DFT results

According to WC, orthorhombic NbO8Sc2Ta (#71) has a hole mass (harmonic mean over directions) of 2.084 m_e.
At the PET-OMat-S (machine-learned potential) level, Ru on the Ir site in tetragonal GeIrPd (#129) (1 in 8) shows a substitution energy of 0.47 eV.
According to SevenNet-0 (machine-learned potential), tetragonal CFe4Ga2Mn2 (#123) has a shear modulus (Hill average) of 67.24 GPa, a Young's modulus (Hill average) of 177.1 GPa, an elastic constant C11 of 292.1 GPa, an elastic constant C12 of 67.86 GPa, an elastic constant C13 of 131.9 GPa and an elastic constant C33 of 206.6 GPa.
According to DFT-r2SCAN, In substituting for Zn in Ca3ZnO (R-3m) (1 in 7) has a lattice constant a of 6.805 Å, a lattice constant c of 8.337 Å, a mean distance from the doped site to its 12 nearest neighbours of 3.407 Å and a change in volume per atom of 0.578 %.
According to r²SCAN+SOC, Ca on the Hf site (4-fold site) in tetragonal Ge2Hf3 (#127) (1 in 18) (remark: doubtful: it includes the strain energy of another functional's geometry) has a substitution energy of 1.61 eV.
According to DFT-r2SCAN, a trigonal Pu2Rh9Ta(0001) slab (#164) (20.4 Å film) has a density of states within about 0.2 eV of the Fermi level of 1.827 states/eV per atom.
At the DFT-PBEsol level, tetragonal MnMoNbTa (#99) shows a formation energy of -0.14 eV per atom.
At the DFT-HSE06 level, rhombohedral IrPt3Sb8 (#148) shows a theoretical band gap of 0.00 eV.
According to DFT-PBEsol, monoclinic AsSc3Te3 (#11) has a formation energy of -1.25 eV per atom.
According to PET-MAD-S 1.6 (machine-learned potential), a tetragonal Ag5Al2(110) slab (#139) (10.8 Å film) has a surface energy of 1.01 J/m².
At the DFT-HSE06 level, Cd on the Ga site (5-fold site) in tetragonal Au4Ga3La (#123) (1 in 12) shows a density of states within about 0.4 eV of the Fermi level of 0.377 states/eV per atom.
According to SOGGA, Fe2Pt2PdNi3 (C2/m) has a density of states within about 0.4 eV of the Fermi level of 0.957 states/eV per atom, a spin polarisation near the Fermi level of -55.67 % and a largest spin moment on one atom of 3.064 μB.
According to r²SCAN+D3(BJ), monoclinic Ga4SSe3 (#8) (remark: doubtful) has an electron effective mass of 0.39 electron masses.
At the DFT-r2SCAN level, Ni on the Li site in a sheet of H2LiN (25% Ni) (remark: doubtful: the cell isn't fully relaxed) shows a net spin moment of the cell of 1 μB and a largest spin moment on one atom of 0.968 μB.
According to WC, Sb on the Al site in CsCl-type rhodium aluminide (1 in 16) has a density of states within about 0.4 eV of the Fermi level of 0.474 states/eV per atom.
According to r²SCAN-L, a neutral Cu vacancy defect in cubic AuCu4Zr (#216) (24-atom cell) has a density of states within about 0.4 eV of the Fermi level of 0.432 states/eV per atom.